Computed values

Crystal & System & Theory & Remark & Migration barrier at a hydrostatic volumetric strain of -1.5% [eV] & Migration barrier at a hydrostatic volumetric strain of +1.5% [eV] & Migration energy at -2% biaxial strain in the (001) plane [eV] & Migration energy at +2% biaxial strain in the (001) plane [eV] & E$_{m}$ under [100] uniaxial stress at -1% strain (most favourable orientation) [eV] & E$_{m}$ under [100] uniaxial stress at +1% strain (most favourable orientation) [eV] \\
\hline
tetragonal GeO$_{2}$ & interstitial chromium (Cr$_{i}$) diffusion, path: the lowest for long-range travel along one line, charge +3 & r2SCAN & a rival form or path lies close; the supercell may bias an open shell's anisotropy; not checked against measurements & 1.750 & 1.717 & 1.543 & 1.997 & 1.678 & 1.742 \\